According to r²SCAN, Ni2Pt3Ga3 [No. 193] has a states at the Fermi level per eV per atom of its element (Ni 3d) of 0.47, a states at the Fermi level per eV per atom of its element (Pt 5d) of 0.36, a states at the Fermi level per eV per atom of its element (Ga 4s) of 0.055 and a states at the Fermi level per eV per atom of its element (Ga 4p) of 0.22.
According to r2SCAN+U, Sr6Ca2Mn3Fe5O24 [No. 3] has a states at the Fermi level per eV per atom of its element (Sr 4d) of 0.004, a states at the Fermi level per eV per atom of its element (Ca 3d) of 0.004, a states at the Fermi level per eV per atom of its element (Mn 3d) of 0.065, a states at the Fermi level per eV per atom of its element (Fe 3d) of 0.13 and a states at the Fermi level per eV per atom of its element (O 2p) of 0.14.
At the r²SCAN level, CaIn5O8 [No. 216] shows a states at the Fermi level per eV per atom of its element (Ca 3d) of 0.012, a states at the Fermi level per eV per atom of its element (In 5s) of 0.096, a states at the Fermi level per eV per atom of its element (In 5p) of 0.044 and a states at the Fermi level per eV per atom of its element (O 2p) of 0.050.
According to r²SCAN, LaCuH4 [P21/m] has a states at the Fermi level per eV per atom of its element (La 5d) of 0.10, a states at the Fermi level per eV per atom of its element (La 4f) of 0.064, a states at the Fermi level per eV per atom of its element (Cu 3d) of 0.030 and a states at the Fermi level per eV per atom of its element (H 1s) of 0.010.
At the r²SCAN level, ErCuAl [No. 189] shows a states at the Fermi level per eV per atom of its element (Er 5d) of 0.85, a states at the Fermi level per eV per atom of its element (Cu 3d) of 0.093 and a states at the Fermi level per eV per atom of its element (Al 3p) of 0.51.
According to r²SCAN, La4CoRu [No. 14] has a states at the Fermi level per eV per atom of its element (La 5d) of 0.65, a states at the Fermi level per eV per atom of its element (La 4f) of 0.058, a states at the Fermi level per eV per atom of its element (Co 3d) of 0.24 and a states at the Fermi level per eV per atom of its element (Ru 4d) of 0.16.
According to r²SCAN, LaPdZn2Al [Imm2] has a states at the Fermi level per eV per atom of its element (La 5d) of 1.19, a states at the Fermi level per eV per atom of its element (La 4f) of 0.13, a states at the Fermi level per eV per atom of its element (Pd 4d) of 0.25, a states at the Fermi level per eV per atom of its element (Zn 3d) of 0.014 and a states at the Fermi level per eV per atom of its element (Al 3p) of 0.84.
At the r²SCAN level, HfAu6Zn5 [P2/m] shows a states at the Fermi level per eV per atom of its element (Hf 5d) of 0.87, a states at the Fermi level per eV per atom of its element (Au 5d) of 0.065 and a states at the Fermi level per eV per atom of its element (Zn 3d) of 0.005.
At the r²SCAN level, BaPt2Ga [No. 59] shows a states at the Fermi level per eV per atom of its element (Ba 5d) of 0.20, a states at the Fermi level per eV per atom of its element (Pt 5d) of 0.16, a states at the Fermi level per eV per atom of its element (Ga 4s) of 0.061 and a states at the Fermi level per eV per atom of its element (Ga 4p) of 0.43.
According to r²SCAN, CaCoBN [No. 129] has a states at the Fermi level per eV per atom of its element (Ca 3d) of 0.068, a states at the Fermi level per eV per atom of its element (Co 3d) of 0.85, a states at the Fermi level per eV per atom of its element (B 2p) of 0.17 and a states at the Fermi level per eV per atom of its element (N 2p) of 0.13.
According to r2SCAN+rVV10, Ba2GeBiAs [P21/m] has a states at the Fermi level per eV per atom of its element (As 4p) of 0.089.
At the r²SCAN level, RhIrO4 [Cmmm] shows a states at the Fermi level per eV per atom of its element (Rh 4d) of 0.53, a states at the Fermi level per eV per atom of its element (Ir 5d) of 0.90 and a states at the Fermi level per eV per atom of its element (O 2p) of 0.30.
According to r²SCAN, CaLaPdSn2 [No. 12] has a states at the Fermi level per eV per atom of its element (Ca 3d) of 0.24, a states at the Fermi level per eV per atom of its element (La 5d) of 0.65, a states at the Fermi level per eV per atom of its element (La 4f) of 0.075, a states at the Fermi level per eV per atom of its element (Pd 4d) of 0.23, a states at the Fermi level per eV per atom of its element (Sn 5s) of 0.015 and a states at the Fermi level per eV per atom of its element (Sn 5p) of 0.41.
According to r²SCAN, Ti2FePd9 [No. 123] has a states at the Fermi level per eV per atom of its element (Ti 3d) of 0.25, a states at the Fermi level per eV per atom of its element (Fe 3d) of 0.30 and a states at the Fermi level per eV per atom of its element (Pd 4d) of 0.18.
At the r²SCAN level, Ca2PdZn2P3 [P63/mmc] shows a states at the Fermi level per eV per atom of its element (Ca 3d) of 0.10, a states at the Fermi level per eV per atom of its element (Pd 4d) of 0.41, a states at the Fermi level per eV per atom of its element (Zn 3d) of 0.001 and a states at the Fermi level per eV per atom of its element (P 3p) of 0.22.
At the r²SCAN level, Sc8C3P2 [No. 12] shows a states at the Fermi level per eV per atom of its element (Sc 3d) of 0.80, a states at the Fermi level per eV per atom of its element (C 2p) of 0.043 and a states at the Fermi level per eV per atom of its element (P 3p) of 0.071.